We ran DFT-r2SCAN on Y6AuZn5 (space group Cmmm) and found that its states at Fermi level with spin-orbit coupling is 0.74 per eV per atom.

When HfV6P4 (space group P-6m2) is calculated with DFT-r2SCAN, the states at Fermi level with spin-orbit coupling is 0.56 per eV per atom and the cohesive energy with spin-orbit coupling is 5.23 eV/atom.

We ran DFT-r2SCAN on MgHf (space group Pmmn) and found that its states at Fermi level with spin-orbit coupling is 0.50 per eV per atom and its cohesive energy with spin-orbit coupling is 3.83 eV/atom.

We ran r2SCAN+rVV10 on FeThBr (space group P-3m1) and found that its states at Fermi level with spin-orbit coupling is 0.37 per eV per atom.

We ran DFT-r2SCAN on Pd15In4Bi (space group P4/mmm) and found that its states at Fermi level with spin-orbit coupling is 0.64 per eV per atom.

We ran r2SCAN+rVV10 on Y4Sb3Te (space group Pm-3m) and found that its states at Fermi level with spin-orbit coupling is 0.24 per eV per atom.

When TaMnFeGa (space group F-43m) is calculated with DFT-r2SCAN, the states at Fermi level with spin-orbit coupling is 0.32 per eV per atom.

We ran DFT-r2SCAN on HfPd8Ga2 (space group C2/m) and found that its states at Fermi level with spin-orbit coupling is 0.43 per eV per atom.

We ran r2SCAN+rVV10 on La4BiSbS2 (space group P2/m) and found that its states at Fermi level with spin-orbit coupling is 0.48 per eV per atom.

When Y3AsTe2 (space group Immm) is calculated with r2SCAN+rVV10, the states at Fermi level with spin-orbit coupling is 0.41 per eV per atom.

We ran DFT-r2SCAN on Ni2PtGe (space group Cmcm) and found that its states at Fermi level with spin-orbit coupling is 0.61 per eV per atom.

We ran DFT-r2SCAN on Tl3RuBr2F6 (space group C2/m) and found that its states at Fermi level with spin-orbit coupling is 0.23 per eV per atom.

We ran DFT-r2SCAN on Hf2ZnGa (space group P4/mmm) and found that its states at Fermi level with spin-orbit coupling is 0.63 per eV per atom.

When Ti2MnPt2CuGa2 (space group P-4m2) is calculated with DFT-r2SCAN, the states at Fermi level with spin-orbit coupling is 0.47 per eV per atom.

When TiPtCu (space group Cmcm) is calculated with DFT-r2SCAN, the states at Fermi level with spin-orbit coupling is 0.62 per eV per atom and the cohesive energy with spin-orbit coupling is 5.17 eV/atom.

We ran DFT-r2SCAN on SrRh2SnAs (space group P4/nmm) and found that its states at Fermi level with spin-orbit coupling is 0.65 per eV per atom.